We ran PET-OMAD-S (machine-learned potential) on CaZnAgSi2 (I-4m2) (remark: without LO-TO splitting) and found that its highest Γ-point phonon frequency is 474 cm-1. When In6P4SbAs (Cm) (-1.5% biaxial strain in the (010) plane) is calculated with PBEsol (remark: without LO-TO splitting), the highest Γ-point phonon frequency is 327 cm-1. We ran r2SCAN+rVV10 on CoBr3 (C2/m) (on the lattice of RhBr3) (remark: without LO-TO splitting) and found that its highest Γ-point phonon frequency is 292 cm-1. When hexagonal BaLiSi (P6_3/mmc, No. 194) is calculated with PBEsol (remark: without LO-TO splitting), the highest Γ-point phonon frequency is 312 cm-1. When orthorhombic HfPb (Cmcm, No. 63) is calculated with HSE06 (remark: without LO-TO splitting), the highest Γ-point phonon frequency is 154 cm-1. When D022 TaPd3 (I4/mmm, No. 139) (uniaxial strain ∥ [100]: +3.6%, transverse dimensions constant) is calculated with r²SCAN (remark: without LO-TO splitting), the highest Γ-point phonon frequency is 196 cm-1. When tetragonal Be2SSe (P-4m2, No. 115) is calculated with r²SCAN (remark: without LO-TO splitting), the highest Γ-point phonon frequency is 632 cm-1. When rhombohedral Ba3Bi2 (R-3, No. 148) is calculated with r²SCAN (remark: without LO-TO splitting), the highest Γ-point phonon frequency is 105 cm-1. We ran r²SCAN on trigonal CsScGeBr6 (P312, No. 149) (at 1 GPa) (remark: without LO-TO splitting) and found that its highest Γ-point phonon frequency is 261 cm-1. When ScCuS2 (P3m1) is calculated with r²SCAN (remark: without LO-TO splitting), the highest Γ-point phonon frequency is 371 cm-1. We ran r²SCAN on monoclinic Cs2Li3H5 (C2/m, No. 12) (remark: without LO-TO splitting) and found that its highest Γ-point phonon frequency is 1063 cm-1. When tetragonal magnesium telluride (MgTe) (P4_2/mnm, No. 136) is calculated with LDA (remark: without LO-TO splitting), the highest Γ-point phonon frequency is 282 cm-1.